First-principles data

| crystal | symmetry | measured | functional | remark | formation enthalpy [eV atom⁻¹] |
|---|---|---|---|---|---|
| Y2InSc2N5 | C2/m | - | optB88-vdW | doubtful: it includes the strain energy of another functional's geometry | -1.81 |
| AlRu2Fe | R-3m | - | PBEsol | - | -0.27 |
| BiBa2KO | P4/mmm | - | BLYP+D3 | - | -1.74 |
| La2Ti4CoIr3 | Amm2 | - | PBEsol | - | -0.62 |
| sodium nitrite | Amm2 | NaNO2 (Imm2): formation enthalpy -358.7 kJ/mol (298 K) | PBEsol+D3 | - | -0.93 |
| AlPt4Ti | Cmmm | - | r2SCAN+SOC | - | -0.84 |
| ZnWNbTa | I4/mmm | - | PET-OMat-S (machine-learned potential) | - | -0.01 |
| CuAgCdSnSe4 | I-4 | - | PET-OMat-S (machine-learned potential) | - | -0.36 |
| GaAgSTe | Cc | - | PBEsol | - | -0.35 |
| Ru3CuNi2Pt2 | Fmmm | - | PET-OMat-S (machine-learned potential) | - | 0.12 |
| ordered Hf0.5Zr0.5S2 | P-3m1 | - | LDA | - | -1.70 |
| ordered CsGaBr2.5Cl0.5 | P1 | - | LDA | doubtful: it includes the strain energy of another functional's geometry | -1.52 |